Simulation summary

Task: estimate the HSE06+D3 result for S (P3$_{2}$21) (under uniaxial strain of -0.75% in the [0001] direction).
Answer: theoretical smallest direct gap 3.696 eV, energy relative to the unstrained cell 0.616 meV/atom and uniaxial stress, positive in tension -0.965 GPa

Q: What does HSE06+D3 give for AlSCl (P3m1) (uniaxial [1$\bar{1}$00] strain of +1.5%, laterally clamped)?
A: The theoretical smallest direct gap is 5.052 eV, the energy relative to the unstrained cell is 1.403 meV/atom and the uniaxial stress, positive in tension is 1.294 GPa.

Task: estimate the M08-SO result for AlGa$_{2}$NAs$_{2}$ (Imm2) (under uniaxial strain of +0.75% in the [100] direction).
Answer: theoretical smallest direct gap 2.621 eV

Task: estimate the HSE12s result for Al$_{2}$BPAs$_{2}$ (P3m1).
Answer: theoretical smallest direct gap 1.092 eV

Task: estimate the DD-r²SCANH result for Cs$_{5}$F$_{4}$Cl (C2/m).
Answer: theoretical smallest direct gap 8.899 eV

Task: estimate the DFT-HSE06 result for Na$_{2}$ScBO$_{4}$ (I$\bar{4}$).
Answer: theoretical smallest direct gap 5.866 eV

Task: estimate the DFT-HSE06 result for Cd$_{3}$SnS$_{4}$ (I$\bar{4}$2m).
Answer: theoretical smallest direct gap 2.382 eV

Q: What does HSE06+D3(BJ) give for Sb$_{2}$S$_{3}$ (P2$_{1}$/c) ((010)-plane biaxial strain: -1.6%)?
A: The theoretical smallest direct gap is 2.231 eV.
As measured, unstrained Sb2S3 (Pnma) has a smallest direct gap of 1.72 eV (single crystal, direct, optical absorption).

Task: estimate the SCAN result for ordered AlP$_{0.5}$As$_{0.5}$ (I$\bar{4}$2d).
Answer: theoretical smallest direct gap 1.808 eV

Q: What does DFT-r2SCAN give for Li2GaBS4 (I-4) (on the lattice of Li2ScBS4)?
A: The theoretical smallest direct gap is 3.818 eV.

Task: estimate the DFT-r2SCAN result for Cd2Zn3S2Se3 (R3m).
Answer: theoretical smallest direct gap 1.241 eV

Q: What does PBEsol+D3(BJ) give for MgHgS2 (R-3m)?
A: The theoretical smallest direct gap is 1.927 eV.